| crystal | system | method | remark | ω_harm (lowest mode of the band) [cm⁻¹] | harmonic vibrational frequency of the band's highest mode [cm⁻¹] |
|---|---|---|---|---|---|
| α-cristobalite SiO2(101) with 4.9 single silanols per nm² | band of the Si-O stretch of OH bonded to Si (mixed with the motion of the slab's own bonds; 5 modes per cell) at the reacting site after the step O-SiMe3* + Al2Me6 → O-Al2Me5* + SiMe4 (earlier: SiMe3(NMe2) binds at O-H and loses NMe2 as HNMe2), 1.6 nm² cell | r2SCAN+rVV10 | such values missed their lab check in r2SCAN+rVV10; the product may have lower forms | 945 | 983 |